{"formula": "BP4O7N3", "sg": "Cc", "xc": "r²SCAN", "bulk modulus [GPa]": 60}
{"formula": "barium neodymium manganese oxide (BaNd2MnO5)", "sg": "I4/mcm, tetragonal", "xc": "r2SCAN+U", "bulk modulus [GPa]": 121}
{"formula": "HfMoTe2S2", "sg": "P3m1, trigonal", "xc": "r²SCAN", "bulk modulus [GPa]": 26}
{"formula": "Ni2RhIr2", "sg": "C2/m", "xc": "r²SCAN", "bulk modulus [GPa]": 283}
{"formula": "SiSe", "sg": "Cmc21, orthorhombic", "xc": "r2SCAN+D4", "bulk modulus [GPa]": 28}
{"formula": "Lu5Y5Ni4Pt4Au2Sn2Bi4Sb4", "sg": "I-4, tetragonal", "xc": "r²SCAN", "bulk modulus [GPa]": 96}
{"formula": "Sc3Al4Se", "sg": "P4/mmm", "xc": "r²SCAN", "bulk modulus [GPa]": 84}
{"formula": "scandium bismuth antimonide (Sc3BiSb2)", "sg": "P-3m1, trigonal", "xc": "r²SCAN", "bulk modulus [GPa]": 68}
{"formula": "calcium oxide (CaO2)", "sg": "Cmce, orthorhombic", "xc": "r²SCAN", "bulk modulus [GPa]": 96}
{"formula": "Sm2Hg2W3O12(SeO4)", "sg": "P1, triclinic", "xc": "r2SCAN+rVV10", "bulk modulus [GPa]": 39}
{"formula": "Lu2Th3Sn3B", "sg": "P63/mcm", "xc": "r²SCAN", "bulk modulus [GPa]": 80}
{"formula": "Cs3Al3OSe4S", "sg": "P-1, triclinic", "xc": "r²SCAN", "bulk modulus [GPa]": 15}
{"formula": "potassium tungsten oxide (KWO3)", "sg": "Pm-3m, cubic", "xc": "r2SCAN+rVV10", "bulk modulus [GPa]": 231}
{"formula": "Zr4BN", "sg": "Imma", "xc": "r²SCAN", "bulk modulus [GPa]": 125}
{"formula": "ordered Cd0.25Zn0.75Se", "sg": "P63mc, hexagonal", "xc": "r2SCAN+rVV10", "bulk modulus [GPa]": 63}
{"formula": "scandium titanium nitride (ScTiN2)", "sg": "R-3m, rhombohedral", "xc": "GGA-PBEsol", "bulk modulus [GPa]": 257}
{"formula": "lithium copper mercury germanide (Li8Cu3HgGe4)", "sg": "P-43m, cubic", "xc": "r2SCAN+rVV10", "bulk modulus [GPa]": 65}
{"formula": "CaVO2", "sg": "R-3m", "xc": "r²SCAN", "bulk modulus [GPa]": 151}
{"formula": "barium titanium oxide (Ba3TiO5)", "sg": "P4/ncc, tetragonal", "xc": "r2SCAN+U", "bulk modulus [GPa]": 56}
{"formula": "zirconium niobium carbide (ZrNbC2)", "sg": "R-3m, rhombohedral", "xc": "r²SCAN", "bulk modulus [GPa]": 271}
{"formula": "Ca2Mg(CO3)3", "sg": "C2", "xc": "r²SCAN", "bulk modulus [GPa]": 78}
{"formula": "BeSbAs", "sg": "P41212, tetragonal", "xc": "r²SCAN", "bulk modulus [GPa]": 60}
{"formula": "Bi6CdTe4", "sg": "R-3m", "xc": "r2SCAN+rVV10", "bulk modulus [GPa]": 36}
{"formula": "alpha-PdCl2", "sg": "Pnnm, orthorhombic", "xc": "r²SCAN", "bulk modulus [GPa]": 14}